DFT results

Formula  Space group  System  Theory  Calculated VBM–CBM gap [eV]
Ge2 O8 Si1 Sn1  C2/m, monoclinic  -  PBE0@PBE  4.9
S3 Se1 Zr2  P3m1, trigonal  -  PBE+D3(BJ)  0.5
potassium scandium hafnium oxide (KScHf₂O₆)  Amm2, orthorhombic  -  LDA  3.4
Ge3 N8 Si3  Pm, monoclinic  [001] axis strained uniaxially by +2%  LDA  3.1
cesium lithium cadmium fluoride (CsLiCdF₄)  P4/mmm, tetragonal  -  HSEsol  4.9
ZrW₂Mo intermetallic  P2/m, monoclinic  external pressure of 5 GPa  SCAN  0.0
bismuth scandium oxide (BiScO₃)  R3c, rhombohedral  in the BiFeO₃ lattice  HSE06  4.1
lithium gold chloride (Li₂AuCl₃)  P3̄m1, trigonal  in the In₂AuCl₃ lattice  HSEsol  2.5
Lu1 O7 Sc1 Si2  C2/c, monoclinic  -  HSE06  6.5
cubic ScPb₂TaO₆  Fm3̄m, cubic  -  LDA  2.5
As2 Ge2 Te5  P3̄m1, trigonal  -  LDA  0.2
tin silicide (SnSi₂)  I4̄m2, tetragonal  -  PBE  0.3
C2 Hf1 Si1  P3m1, trigonal  -  PBEsol  0.8
Sb2 Se1 Te2  -  2D slab  WC  0.8
SrC₂-II  -  -  r²SCAN  2.5
GaAlSb2  Pm  +1.6% uniaxial strain along [010], other dimensions held  HSE06@PBE  0.9